{"formula": "InI (indium iodide)", "sg": "Cmcm", "case": "(010) face, film thickness 12.4 Å", "xc": "r²SCAN", "calculated min. direct gap [eV]": 2.058}
{"formula": "HfZr2S6", "sg": "P-3m1", "xc": "SCAN", "calculated min. direct gap [eV]": 0.552}
{"formula": "ordered InSe₀.₅S₀.₅", "sg": "R3m", "xc": "LDA", "calculated min. direct gap [eV]": 0.296}
{"formula": "hexagonal K₃Sb", "xc": "LDA", "calculated min. direct gap [eV]": 0.413, "experimental value": "band gap 1.1 eV (hexagonal, n-type photocathode)"}